First-principles data

Calculations on Cs₂GeCl₆ (cesium hexachlorogermanate) in Fm-3m with r²SCAN+rVV10, averaged at 300 K yield an average effective mass of holes of 2.72 m_e.

With r2SCAN meta-GGA, we obtain for the (121) surface of Nb3Ru2CuSn3 in Imm2 (remark: may be polar) a specific surface energy of 1.88 J m-2.

With r²SCAN, against HSE06's band edges, we obtain for the hydrogen interstitial (Hᵢ) in NaAlS₂ in R-3m a donor level of interstitial hydrogen below the conduction-band minimum of 0.76 eV, an acceptor ionization energy of 2.79 eV and a depth of the defect's deepest level from the nearer band edge of 0.76 eV.

With HSE06 hybrid DFT, we obtain for PbTiO₃ (lead titanate) in Fd-3m a theoretical VBM–CBM gap of 0.00 eV.

Calculations on RhCuAs in P4/nmm with r2SCAN meta-GGA yield an average volume per atom of 14.0 Å³/atom.

With GGA-PBE, we obtain for a +0.5%-strained surface of NC–Si–O–Si–Br dimers a strain and steric energy of 0.61 eV per dimer and an ionization potential (IP) of 7.03 eV.

With r2SCAN meta-GGA, we obtain for Ti₃N₂S in P4/nmm a formation energy from the elements of -1.73 eV atom⁻¹.

Calculations on 10 µm of 3C-C, doped to 7e15 cm⁻³ with VASP (mBJ) yield a V_BR of 1900 V, a v_drift of electrons at breakdown of 1.75 10⁷ cm/s and an E_th,h of 7.11 eV.